Calculated properties

zinc-blende GaAs [F-43m], As on Ga's site next to a vacancy of Ga, net spin 1 μB at charge 0 and 0 μB at charge -1 by HSE -> transition level above valence band (0/-1) 0.31 eV, transition level below conduction band (0/-1) 1.04 eV
HfZrO4 [Pc], W on Hf's site next to interstitial H, net spin 1 μB at charge 0 and 2 μB at charge -1, in a metastable form at charge -1 by r²SCAN (remark: this method missed its lab check) -> transition level above valence band (0/-1) 3.65 eV, transition level below conduction band (0/-1) 0.82 eV
rhombohedral Bi2Se3 [R-3m], interstitial O by HSE (remark: a lower state may be missing; spin-orbit coupling matters here, and is left out; a charge may not be stable; this method missed its lab check) -> transition level above valence band (0/-2) 0.57 eV, transition level below conduction band (0/-2) 0.27 eV
diamond (C), substitutional magnesium dopant, total magnetic moment 1 μB for q = -1 and 0 μB for q = -2 by HISS (remark: this method missed its lab check) -> transition level above valence band (-1/-2) 3.26 eV, transition level below conduction band (-1/-2) 2.76 eV
cubic Ga3AlP4 [P-43m], ruthenium atom occupying an aluminum lattice site, chemically ordered alloy by r2SCAN with HSE06 band edges (remark: less sure for a partly filled d or f shell) -> transition level above valence band (+1/0) 1.12 eV, transition level below conduction band (+1/0) 1.16 eV, transition level above valence band (0/-1) 1.48 eV, transition level below conduction band (0/-1) 0.81 eV
rhombohedral LaAlO3 [R-3c], vanadium atom occupying an aluminum lattice site, most favourable atomic arrangement for each defect charge by HSE (remark: not checked against measurements) -> transition level above valence band (+1/0) 2.74 eV
wurtzite ZnO [P63mc], Ag on Zn's site next to In on Zn's site, in its lowest form at each charge by HSE (remark: its two charges lie on unlike sites or axes; not checked against measurements) -> transition level above valence band (+1/0) 0.77 eV, pressure coefficient of the transition level's height above the valence band (+1/0) 1 meV/GPa, pressure coefficient of the transition level's depth below the conduction band (+1/0) 15 meV/GPa
ferroelectric LiTaO3 [R3c], Ag on Ta's site by HSE (remark: less sure for a partly filled d or f shell; the host's gap is unsure) -> transition level above valence band (-2/-3) 2.52 eV, transition level below conduction band (-2/-3) 2.91 eV, transition level above valence band (-3/-4) 3.27 eV, transition level below conduction band (-3/-4) 2.16 eV
As on Mo's site in free-standing monolayer 2H-MoS2 by r2SCAN+rVV10 (remark: such values missed their lab check) -> transition level above valence band (+1/0) 0.05 eV, transition level below conduction band (+1/0) 1.72 eV, transition level relative to the vacuum level (+1/0) -6.11 eV, transition level above valence band (0/-1) 0.92 eV, transition level below conduction band (0/-1) 0.85 eV, transition level relative to the vacuum level (0/-1) -5.24 eV
tetragonal HfSiO4 [I4_1/amd], nickel atom occupying a hafnium lattice site, total magnetic moment 2 μB for q = 0 and 3 μB for q = -1 by DD-r2SCAN -> transition level above valence band (0/-1) 1.85 eV, transition level below conduction band (0/-1) 6.73 eV
corundum (Al2O3), lanthanum atom occupying an aluminum lattice site, most favourable atomic arrangement for each defect charge by DD-r2SCAN (remark: not checked against measurements) -> transition level above valence band (+2/+1) 1.32 eV, pressure coefficient of the transition level's height above the valence band (+2/+1) -12 meV/GPa, pressure coefficient of the transition level's depth below the conduction band (+2/+1) 62 meV/GPa
orthorhombic GeSe, palladium atom occupying a germanium lattice site by G0W0 from r2SCAN + r2SCAN+rVV10 relaxation energies (remark: less sure for a partly filled d or f shell; a charge may not be stable; not converged with the cell's size; not checked against measurements) -> transition level above valence band (0/-1) 0.62 eV, transition level above valence band (-1/-2) 0.81 eV
beta-Si3N4 [P63/m], Mg on Si's site next to Ti on Si's site, net spin 0 μB at charge -2 and 1 μB at charge -3 by HISS (remark: the pair isn't bound at some charges; this method missed its lab check) -> transition level above valence band (-2/-3) 5.23 eV, transition level below conduction band (-2/-3) 1.39 eV
Si-I, pair made of hydrogen in an interstitial position and a substitutional zinc dopant, most favourable atomic arrangement for each defect charge by r²SCAN -> transition level above valence band (0/-1) 0.12 eV, pressure coefficient of the transition level's height above the valence band (0/-1) -5 meV/GPa, pressure coefficient of the transition level's depth below the conduction band (0/-1) -13 meV/GPa
baddeleyite-type HfO2, pair made of a silicon atom occupying a hafnium lattice site and a carbon atom occupying an oxygen lattice site, O site with 3 Hf ligands, mean bond length 2.08 Å, net spin moment 1 μB when the charge is +3 and 0 μB when it is +2 by HSE (remark: it has rearranged away from the named sites) -> transition level above valence band (+3/+2) 2.67 eV, transition level below conduction band (+3/+2) 3.05 eV
zircon (ZrSiO4), boron atom occupying a silicon lattice site by HSE (remark: the host's gap may be too narrow; not checked against measurements) -> transition level above valence band (+1/-1) 1.15 eV, transition level below conduction band (+1/-1) 5.31 eV
low quartz (SiO2), pair made of copper in an interstitial position and a boron atom occupying a silicon lattice site, total magnetization (μB): 1 for q = -1, 0 for q = -2, metastable minimum for q = -1 by HSE (remark: it has rearranged away from the named sites; one charge is never the lowest (negative U)) -> transition level above valence band (-1/-2) 4.77 eV, transition level below conduction band (-1/-2) 3.05 eV
4H-SiC, silicon–carbon divacancy, most favourable atomic arrangement for each defect charge by HSE (remark: the spin is unsure; its two charges lie on unlike sites or axes; not checked against measurements) -> transition level above valence band (0/-1) 2.00 eV, pressure coefficient of the transition level's height above the valence band (0/-1) 6 meV/GPa, pressure coefficient of the transition level's depth below the conduction band (0/-1) -3 meV/GPa
zinc-blende ZnS [F-43m], phosphorus atom occupying a sulfur lattice site by HSE (remark: the host's gap may be too narrow; not checked against measurements) -> transition level above valence band (0/-1) 0.98 eV, transition level below conduction band (0/-1) 2.39 eV [experimental value: ZnS (phase not stated): defect level above the valence band 550 meV (for P, acceptor)]
triclinic Ge4Se3S [P-1], rhodium atom occupying a germanium lattice site, ordered alloy, host site 2i (neighbors: 1 × S, 2 × Se, ⟨d⟩ = 2.53 Å) by G0W0 from r2SCAN + r2SCAN+rVV10 relaxation energies (remark: less sure for a partly filled d or f shell; a charge may not be stable; not converged with the cell's size; not checked against measurements) -> transition level above valence band (-2/-3) 1.29 eV
P_Se defect in freestanding single-layer 2H-WSe2 at +2% biaxial strain by r2SCAN+rVV10 (remark: such values missed their lab check) -> transition level above valence band (0/-1) 0.59 eV, transition level below conduction band (0/-1) 0.87 eV, transition level relative to the vacuum level (0/-1) -4.85 eV
F-for-Te substitution in a freestanding monolayer of GaTe by HSE (remark: such values missed their lab check) -> transition level above valence band (+1/0) 1.11 eV, transition level below conduction band (+1/0) 1.06 eV, transition level relative to the vacuum level (+1/0) -4.62 eV, transition level above valence band (0/-1) 1.36 eV, transition level below conduction band (0/-1) 0.82 eV, transition level relative to the vacuum level (0/-1) -4.37 eV
beta-Ga2O3 [C2/m], Cl on O's site next to Fe on Ga's site, in its lowest form at each charge by HSE (remark: not checked against measurements) -> transition level above valence band (+1/0) 3.00 eV, pressure coefficient of the transition level's height above the valence band (+1/0) 15 meV/GPa, pressure coefficient of the transition level's depth below the conduction band (+1/0) 31 meV/GPa
Zn_i in amorphous Si2N2O, lowest-energy site per supercell, averaged over supercells by PBEsol on r2SCAN geometries (remark: not checked against measurements; a learned potential made the glass; the guest binds to a flaw of the glass in some cells) -> transition level above valence band (+2/0) 0.95 eV
monoclinic Al7BN8 [Cm], iron atom occupying a boron lattice site, chemically ordered alloy by r2SCAN with HSE06 band edges (remark: less sure for a partly filled d or f shell; a charge may not be stable; the carriers may be the host's own; the host's gap may be too narrow; this method missed its lab check) -> transition level above valence band (-1/-2) 5.00 eV, transition level below conduction band (-1/-2) 0.08 eV
monoclinic ZrO2, cadmium atom occupying a zirconium lattice site, total magnetic moment 0 μB for q = 0 and 1 μB for q = -1 by r²SCAN (remark: one charge is never the lowest (negative U); this method missed its lab check) -> transition level above valence band (0/-1) 0.66 eV, transition level below conduction band (0/-1) 3.49 eV
diamond-cubic Ge [Fd-3m], pair made of a substitutional sulfur dopant and a substitutional gallium dopant, total magnetic moment 1 μB for q = 0 and 0 μB for q = -1 by HSE (remark: it has rearranged away from the named sites) -> transition level above valence band (0/-1) 0.65 eV, transition level below conduction band (0/-1) 0.15 eV
an adatom of Al on free-standing monolayer SnS (puckered) by rev-vdW-DF2 (remark: one charge is never the lowest in HSE06 (negative U); such values missed their lab check) -> transition level above valence band (+1/0) 1.21 eV, transition level below conduction band (+1/0) 0.30 eV, transition level relative to the vacuum level (+1/0) -3.58 eV, transition level above valence band (0/-1) 1.41 eV, transition level below conduction band (0/-1) 0.09 eV, transition level relative to the vacuum level (0/-1) -3.38 eV
cristobalite-like GeSe2 [I-42d], nickel atom occupying a germanium lattice site by r2SCAN+rVV10 with HSE06 band edges (remark: less sure for a partly filled d or f shell; this method missed its lab check) -> transition level above valence band (+1/0) 0.18 eV, transition level below conduction band (+1/0) 2.19 eV, transition level above valence band (0/-1) 0.77 eV, transition level below conduction band (0/-1) 1.61 eV, transition level above valence band (-1/-2) 1.54 eV, transition level below conduction band (-1/-2) 0.83 eV
cubic InAl3P4 [P-43m], tantalum in an interstitial position, chemically ordered alloy by DD-RSH-CAM (remark: a lower state may be missing; spin-orbit coupling matters here, and is left out; less sure for a partly filled d or f shell; this method missed its lab check) -> transition level above valence band (+2/+1) 1.38 eV, transition level below conduction band (+2/+1) 1.17 eV, transition level above valence band (+1/0) 1.90 eV, transition level below conduction band (+1/0) 0.65 eV, transition level above valence band (0/-1) 2.39 eV, transition level below conduction band (0/-1) 0.16 eV
zinc-blende SiGe [F-43m], gold atom occupying a silicon lattice site, chemically ordered alloy, most stable configuration at every charge state by HSE (remark: the spin is unsure; not checked against measurements) -> transition level above valence band (+1/0) 0.24 eV, pressure coefficient of the transition level's height above the valence band (+1/0) 0 meV/GPa, pressure coefficient of the transition level's depth below the conduction band (+1/0) -17 meV/GPa
Co_i in amorphous La2Hf2O7, lowest-energy site per supercell, averaged over supercells by DD-PBE0 on r2SCAN geometries (remark: not checked against measurements; a learned potential made the glass; an electronic state is unsure) -> transition level above valence band (0/-1) 4.85 eV